Calculated properties

AlN(10-10), with one OH on each top Al and one H on each top N, after replacing 6.5 OH per nm² by F, removal of one surface atom as AlF3(g), 0.93 nm² supercell by r2SCAN+rVV10 (remark: not checked against measurements; an upper bound; the starting surface has a lower form) → ΔE_removal at the most favorable site found, with any ligands drawn from the surface 7.87 eV
Si0.5Ge0.5(100)-(2×1), with one H on each dimer atom, after adsorbing 0.8 O per nm², removal of one surface atom as SiH(g), 1.23 nm² cell by HSE06//r2SCAN+rVV10 (remark: not checked against measurements; a rebuilt layer, which a real surface needn't reach; an upper bound; one random arrangement of the alloy) → ΔE_removal at the most favorable site found, with any ligands drawn from the surface 5.45 eV
(2×1) Si(100) with H on every dimer atom, one each, after 3.4 nm⁻² of the H is displaced by Cl, removal of one surface atom as SiCl2(g), 1.18 nm² supercell by RPBE//r2SCAN+rVV10 (remark: not checked against measurements; an upper bound) → ΔE_removal at the most favorable site found, with any ligands drawn from the surface 4.28 eV
bare Al(110) following bromine adsorption, 17.8 × 10¹⁴ cm⁻² Br added, removal of one surface atom as AlBr(g), 0.90 nm² supercell by r2SCAN+rVV10 (remark: not checked against measurements; a rebuilt layer, which a real surface needn't reach; an upper bound) → ΔE_removal at the most favorable site found, with any ligands drawn from the surface 0.72 eV
initially bare m-HfO2(-111) at an oxygen replacement density of 3.1 nm⁻², with 2 Br taking the place of each O, removal of one surface atom as HfBr4(g), 1.31 nm² supercell by r2SCAN+rVV10 (remark: not checked against measurements; an upper bound) → ΔE_removal at the most favorable site found, with any ligands drawn from the surface 6.16 eV
InGaZnO4 (amorphous, initially bare) after HBr adsorption to a surface coverage of 6.0 per square nanometer, removal of one surface atom as ZnBr2(g), 1.16 nm² supercell by r2SCAN+rVV10 (remark: not checked against measurements; a rebuilt layer, which a real surface needn't reach; an upper bound; one patch of a glass that a learned potential made) → ΔE_removal at the most favorable site found, with any ligands drawn from the surface 2.11 eV
bare Cu(110) following bromine adsorption, 8.4 × 10¹⁴ cm⁻² Br added, removal of one surface atom as CuBr2(g), 0.72 nm² supercell by r2SCAN+rVV10 (remark: not checked against measurements; an upper bound) → ΔE_removal at the most favorable site found, with any ligands drawn from the surface 3.56 eV
initially bare α-Al2O3(0001), after adsorbing 10.2 HF per nm², removal of one surface atom as AlF3(g), 1.37 nm² cell by r2SCAN+rVV10 (remark: not checked against measurements; a rebuilt layer, which a real surface needn't reach; an upper bound) → ΔE_removal at the most favorable site found, with any ligands drawn from the surface 3.82 eV
bare Mo(110) following fluorine adsorption, 7.2 × 10¹⁴ cm⁻² F added, removal of one surface atom as Mo(g), 0.84 nm² supercell by r2SCAN+rVV10 (remark: not checked against measurements; an upper bound) → ΔE_removal at the most favorable site found, with any ligands drawn from the surface 6.56 eV
hydroxylated (101) surface of α-cristobalite SiO2, initially with 4.9 single silanol groups nm⁻², after adsorbing 4.9 HF nm⁻², removal of one surface atom as H2O(g), 1.63 nm² supercell by HSE06//r2SCAN+rVV10 (remark: not checked against measurements; an upper bound) → ΔE_removal at the most favorable site found, with any ligands drawn from the surface 0.58 eV
initially clean MgO(100) with 5.7 adsorbed HF molecules per nm², removal of one surface atom as H2O(g), 1.41 nm² supercell by HSE06//r2SCAN+rVV10 (remark: not checked against measurements; a rebuilt layer, which a real surface needn't reach; an upper bound) → ΔE_removal at the most favorable site found, with any ligands drawn from the surface 3.45 eV
TiO2(110) (rutile, initially clean) + 7.8 HCl(ads) per nm², removal of one surface atom as H2O(g), 1.15 nm² supercell by rev-vdW-DF2//r2SCAN+rVV10 (remark: not checked against measurements; a rebuilt layer, which a real surface needn't reach; an upper bound; sensitive to the slab's thickness) → ΔE_removal at the most favorable site found, with any ligands drawn from the surface 0.74 eV
originally pristine β-phase Si3N4(10-10) surface that has adsorbed 6.8 HF per square nanometer, removal of one surface atom as SiF4(g), 1.32 nm² supercell by r2SCAN+rVV10 (remark: not checked against measurements; a rebuilt layer, which a real surface needn't reach; an upper bound) → ΔE_removal at the most favorable site found, with any ligands drawn from the surface 5.65 eV
TiN(100), bare before modification, with each of 1.4 N per nm² replaced by 2 O, removal of one surface atom as NO(g), 0.71 nm² supercell by RPBE//r2SCAN+rVV10 (remark: not checked against measurements; a rebuilt layer, which a real surface needn't reach; an upper bound) → ΔE_removal at the most favorable site found, with any ligands drawn from the surface 6.63 eV
4H-SiC(0001), with one H on each top Si atom, after adsorbing 4.1 HCl per nm², removal of one surface atom as SiHCl2(g), 0.98 nm² supercell by HSE06//r2SCAN+rVV10 (remark: not checked against measurements; a rebuilt layer, which a real surface needn't reach; an upper bound; on the hexagonally stacked one of this polytype's two terraces) → ΔE_removal at the most favorable site found, with any ligands drawn from the surface 3.57 eV